HSE06 on r²SCAN geometries gives an In atom (bonded to 6 O; to 5 O without the defect; 3.69 Å from the defect) at interstitial H (charge +1; as a hydroxyl; nearest metals In at 2.6 Å, In at 2.6 Å, Ga at 2.8 Å, In at 2.8 Å and In at 3.2 Å) in amorphous indium gallium oxide with an atomic In:Ga ratio of 3:1 (remark: such values missed their lab check, which had only other elements; a learned potential made the glass; includes a lasting rearrangement of the glass) a quadrupole coupling C_Q of ¹¹⁵In of -451 MHz.

HSE06 on r²SCAN+rVV10 geometries predicts that O-deficient, La-doped monoclinic Hf0.5Zr0.5O2 (P21/c), 6.25% of cation sites holding La and 1.56% of O sites empty for charge neutrality (on a (001) polar-phase template at +3% epitaxial strain, in its own energetically favored orientation, one Hf15Zr15La2O63 quasirandom configuration) (remark: not checked against measurements) has a highest filled level relative to the polar Pca21 film's (aligned at the anions) of 0.04 eV and a lowest empty level relative to the polar Pca21 film's (aligned at the anions) of 0.15 eV.

HSE06 + Boltzmann transport with a constant mean free path gives niobium osmium boride (Nb2OsB2) in P4/mnc, No. 128 (r2SCAN-optimized geometry) (remark: the same calculation in r2SCAN missed its lab check) an ordinary weak-field Hall coefficient at 295 K (negative if electron-like) (field along a) of 5.26 ×10⁻¹⁰ m³/C, an ordinary weak-field Hall coefficient at 295 K (negative if electron-like) (field along c) of -5.57 ×10⁻¹⁰ m³/C and an ordinary weak-field Hall coefficient at 295 K (negative if electron-like) (averaged over directions) of 1.65 ×10⁻¹⁰ m³/C.

PBEsol + Landauer transport gives the Σ5 (210)[001] symmetrical tilt grain boundary of CsCl-type NiAl with interstitial boron (with 5.45 solute atoms per square nanometre) (remark: the same calculation in r2SCAN missed its lab check on pure metals' clean boundaries; the solute changed the boundary's structure; may not be converged) a specific resistance added to the clean boundary's of 0.194 fΩ m², a specific resistance of 0.977 fΩ m², a mean electron reflection probability of 50.0 % and a Landauer conductance per area of 0.5114 ×10¹⁵ S/m².

r²SCAN+rVV10 gives CO on the chlorinated monoclinic HfO2 (-111) surface (Cl: 2.3 terminal, 6.9 bridging per nm²) (adsorbed without dissociation, 0.76/nm²) (remark: not checked against measurements) an adsorption energy (negative if bound) of -0.15 eV.

r²SCAN + T-matrix and Boltzmann transport gives a substitutional O impurity at the C site (O_C) in 3C-SiC in F-43m, No. 216 (q = +1, S = 1/2, n_def = 1 × 10²⁰ cm⁻³, no scattering by free electrons or holes) (remark: this method missed its lab check on dopants that give free carriers; the defect's scattering is probably a little low; leaves out scattering by the defect's spin or reorientation) a lattice thermal conductivity at 200 K of 372 W/(m K), a lattice thermal conductivity at 400 K of 211 W/(m K) and a lattice thermal conductivity at 600 K of 146 W/(m K).

optB88-vdW//r²SCAN+rVV10 gives the reaction [C4H9O3P]H* + Ru(EtCp)(dmpd) → [C4H9O3P]Ru(EtCp)* + Hdmpd (Ru(EtCp)(dmpd) = (2,4-dimethylpentadienyl)(ethylcyclopentadienyl)ruthenium) at a full inhibitor layer of butylphosphonic acid (bound by BuPO3H2 + OH* → PC4H10O3* + H2O; 3.4 per nm²) on OH-terminated amorphous SiO2 (4.1 OH nm⁻²) (simulation cell cross-section 1.45 nm²) (remark: not checked against measurements; one patch of a glass that a learned potential made; the slab has a lower form) a reaction energy (from the separated reactants to the adsorbed products) of -0.75 eV.

r²SCAN gives an O atom (bonded to 3 In and 1 Zn; 3.74 Å from the defect) at interstitial H (charge -1; as a hydroxyl; nearest metals In at 2.7 Å, In at 2.8 Å, Ga at 3.2 Å, In at 3.5 Å and Zn at 3.5 Å) in a-InGaZnO4 obtained at a quenching rate of 270 K ps⁻¹ (remark: such values missed their lab check; a learned potential made the glass; it may ionize in a larger cell; metals trap two of the electrons, and in HSE06 such forms are almost never as stable as charge +1) a quadrupole coupling C_Q of ¹⁷O of 3.20 MHz and a field-gradient asymmetry η of 0.56.

ωB97M-V//r²SCAN+rVV10 gives the reaction Si-H* + SiMe3(NMe2) → Si-SiMe3* + HNMe2 (SiMe3(NMe2) = (dimethylamino)trimethylsilane) on (0001) surface of β-Si3N4 bearing 6.0 Si-H bonds and 6.0 NH groups per square nanometer (simulation cell cross-section 1.50 nm²) (remark: not checked against measurements) a reaction energy (from the separated reactants to the adsorbed products) of 0.05 eV, a reaction energy (from the separated reactants to the separated products) of 0.55 eV and a desorption energy of the gaseous product of 0.50 eV.

RPBE//rev-vdW-DF2 predicts that loss of one H atom from adsorbed AlHF2 to the surface, forming AlF2* and H*, on Al-terminated RuAl(100) has an activation barrier from the adsorbed reactant of 1.12 eV and an energy of the transition state relative to the gas-phase reactant of -0.75 eV.

r²SCAN ΔSCF on r²SCAN+rVV10 geometries predicts that a Si atom (bonded to H and 3 Cl) of intact adsorbed SiHCl3 on clean W(110) surface (0.88 nm⁻² coverage) (remark: not checked against measurements; at best metastable, as a reacted form is lower) has a core-level Si 2p3/2 binding-energy shift (relative to Si bonded to H and 3 Cl in gaseous SiHCl3, after adding the adsorbate-free surface's work function) of -1.58 eV, an initial-state part of the Si 2p3/2 shift (relative to Si bonded to H and 3 Cl in gaseous SiHCl3, after adding the adsorbate-free surface's work function) of 1.44 eV and a final-state (screening) part of the Si 2p3/2 shift (relative to Si bonded to H and 3 Cl in gaseous SiHCl3, after adding the adsorbate-free surface's work function) of -3.02 eV.

r²SCAN ΔSCF on r²SCAN+rVV10 geometries predicts that a C atom (bonded to H, 2 C and Ru; one of 7 alike) of intact adsorbed Ru(EtCp)2 on O-precovered Ru(0001) (0.25 ML, hcp sites, 2×2) (0.99 nm⁻² coverage) (remark: not checked against measurements; the hole is probably overscreened in this small cell) has a core-level C 1s binding-energy shift (relative to C bonded to H, 2 C and Ru in gaseous Ru(EtCp)2, 1.43, 1.43 and 2.18 Å from its heavy neighbours, after adding the adsorbate-free surface's work function) of 0.04 eV and a final-state (screening) part of the C 1s shift (relative to C bonded to H, 2 C and Ru in gaseous Ru(EtCp)2, 1.43, 1.43 and 2.18 Å from its heavy neighbours, after adding the adsorbate-free surface's work function) of -1.32 eV.

harmonic transition-state theory on r²SCAN+rVV10//rev-vdW-DF2 gives SiH3SiH2SiH2* → SiH2SiH2* + SiH3* on Si-terminated Mo3Si(110) (remark: the same calculation in rev-vdW-DF2 missed its lab check on barriers) a log10 of the backward rate constant in s⁻¹ (300 °C, per site at unit coverages) of 0.0.

DD-r²SCAN predicts that Y on Si's site in zinc-blende SiGe in F-43m (an ordered alloy, in its lowest form at each charge) (remark: not checked against measurements) has a lowest principal value of the elastic dipole (positive if it expands the crystal) (charge +1, Fermi level at the valence band top) of 3.6 eV, a middle principal value of the elastic dipole (positive if it expands the crystal) (charge +1, Fermi level at the valence band top) of 7.0 eV and a highest principal value of the elastic dipole (positive if it expands the crystal) (charge +1, Fermi level at the valence band top) of 12.4 eV.

ωB97X-D3(BJ) gives gaseous Ta(allyl)Cl4 (name: (allyl)tetrachlorotantalum) a zero-point energy of 2.089 eV.

r²SCAN+rVV10 predicts that oxygen vacancy near the Al2O3/Si(001) interface (0.2 Å into the amorphous Al2O3 from interface 1, the upper (001) face of Si against Al2O3, total charge 0, reaction: among the atoms of the O vacancy + H2, a step that breaks Si-Si, Al-O, O-Al, O-Al and H-H and forms Si-H, Si-H, Si-H and Al-H) (remark: one path at one site in one model; not checked against measurements) has an energy of the initial state relative to the neutral site alone and H2 in the gas of 0.13 eV and an energy of the final state relative to the neutral site alone and H2 in the gas of 0.68 eV.

GGA-PBEsol gives a single Cu adatom on Cu(100) with a quarter monolayer of O (remark: not checked against measurements; the added element's arrangement is assumed) a hopping diffusion barrier in the easiest direction of 0.784 eV.

DFT-LDA gives a 5-layer stack of BN in Ab Bc Cb Ba Ac stacking (sites lettered from the bottom, anions in capitals) (remark: not checked against measurements) a spacing between the facing atomic planes of layers 1 and 2 (from the bottom) of 3.229 Å, a spacing between the facing atomic planes of layers 2 and 3 (from the bottom) of 3.254 Å, a spacing between the facing atomic planes of layers 3 and 4 (from the bottom) of 3.228 Å and a spacing between the facing atomic planes of layers 4 and 5 (from the bottom) of 3.228 Å.

HSE06 at r²SCAN's lattice gives interstitial H next to a substitutional C dopant (H_i–C_Si) in Si (charge -1, C3v symmetry, local vibrational mode: the 2nd highest of 4, a bend or wag of H across its bond to C, 2-fold degenerate) a harmonic wavenumber (64-site cell, one k-point) of 1026 cm-1.

HSE06 at r²SCAN's lattice predicts that C on Al's site next to C on O's site in α-Al2O3 in R-3c (charge -1, C1 symmetry, local vibrational mode: the 2nd highest of 3) (remark: its lab check passed, but had no case like this) has a harmonic wavenumber of 990 cm-1.

PBEsol on r²SCAN+rVV10 geometries gives an unsupported (011) nanosheet comprising 8 cationic layers of orthorhombic Pca21-ZrO2 (polar axis along c, 1 NH3 adsorbed on each surface per 38 Å² cell) (remark: not checked against measurements; includes the effect of the field from its faces' net charge; it may have no barrier to the lower form; only metastable) an excess energy per surface area (mean of both faces, relative to the crystal and free NH3 at 0 K) of 1.107 J/m² and an energy relative to the bulk monoclinic (P21/c) phase and free NH3 at 0 K of 379.2 meV per cation.

B2GP-PLYP-D3(BJ)//ωB97X-D3(BJ) predicts that gaseous CH (name: methylidyne) has an adiabatic ionization energy of 10.78 eV and an adiabatic electron affinity of 1.19 eV.

PW6B95-D3(BJ)//ωB97X-D3(BJ) gives the gas-phase formation of SiH2Cl2 and Al(CH3)2Cl from SiHCl3 and AlH(CH3)2 via ligand exchange (remark: not checked against measurements) an activation enthalpy at 298 K (from separated reactants, singlet path) of -11.2 kJ/mol.

RPBE + defect scattering theory predicts that Al vacancy in Cu2Al3 in P-3m1 (the 2d Al site) (remark: not checked against measurements) has a residual resistivity in the dilute limit (averaged over directions) of 9.51 μΩ cm per at.%.